1. monoclinic Zr2Ti3NbN6 [#6], neutral v(Zr) (site 2 of 2), 24-atom supercell: r²SCAN+SOC density of states within about 0.4 eV of the Fermi energy 0.352 states/eV per atom
2. orthorhombic Ca6Pd5Ag [#65], neutral Ca(Pd) (site 3 of 3), 36-atom supercell: DFT-HSE06 density of states within about 0.4 eV of the Fermi energy 0.300 states/eV per atom
3. rhombohedral Y2SnC [#166], neutral H(i), 28-atom supercell: DFT (LDA) density of states within about 0.4 eV of the Fermi energy 0.341 states/eV per atom
4. cubic Fe6NiGaN2 [#225], neutral v(Ni), 40-atom supercell: DFT-PBEsol density of states within about 0.4 eV of the Fermi energy 0.998 states/eV per atom, spin polarization P close to the Fermi level -19.22 %, net spin magnetic moment per cell 34.14 Bohr magnetons, max. atomic spin moment ms 1.558 Bohr magnetons
5. orthorhombic ordered Hf0.25Ti0.75TaSi [#38]: BEEF-vdW density of states within about 0.4 eV of the Fermi energy 0.608 states/eV per atom, energy relative to the composition-weighted average of TaTiSi and HfTaSi in their P4/mbm forms 5.166 meV/atom
6. tetragonal La2RhNiB2N2 [#115], neutral v(N), 32-atom supercell: DFT-r2SCAN density of states within about 0.4 eV of the Fermi energy 0.332 states/eV per atom
7. tetragonal Zr2Si [#140], Li(Zr), site fraction 1/16: r²SCAN+rVV10 density of states within about 0.4 eV of the Fermi energy 0.622 states/eV per atom
8. tetragonal W2B [#140], Ni(W), site fraction 1/16: OFR2 density of states within about 0.4 eV of the Fermi energy 0.479 states/eV per atom
9. tetragonal Fe7Ga [#139], neutral v(Ga), 32-atom supercell: r²SCAN+rVV10 density of states within about 0.4 eV of the Fermi energy 0.634 states/eV per atom, spin polarization P close to the Fermi level -51.23 %, net spin magnetic moment per cell 72.99 Bohr magnetons, max. atomic spin moment ms 2.860 Bohr magnetons
10. cubic ScTaAl4 [#216], neutral Sc(Al), 24-atom supercell: DFT-PBEsol density of states within about 0.4 eV of the Fermi energy 0.455 states/eV per atom
11. triclinic ordered GaP0.5As0.5 [#2]: DFT-PBEsol density of states within about 0.4 eV of the Fermi energy 0.384 states/eV per atom
12. monoclinic Eu5Pd2 [#15]: DFT-PBEsol density of states within about 0.4 eV of the Fermi energy 3.596 states/eV per atom, spin polarization P close to the Fermi level 86.70 %, max. atomic spin moment ms 6.868 Bohr magnetons
13. Co2IrCu3Al3 [Fmm2]: DFT-HSE06 density of states within about 0.4 eV of the Fermi energy 0.271 states/eV per atom
14. hexagonal Hf2ZnC [#194], P(C), site fraction 1/8: r²SCAN+SOC density of states within about 0.4 eV of the Fermi energy 0.525 states/eV per atom
15. trigonal SnGe14C [#156], neutral v(C), 64-atom supercell: DFT-PBEsol density of states within about 0.4 eV of the Fermi energy 0.129 states/eV per atom
16. tetragonal Au6CuIn2 [#136]: AM05 density of states within about 0.4 eV of the Fermi energy 0.249 states/eV per atom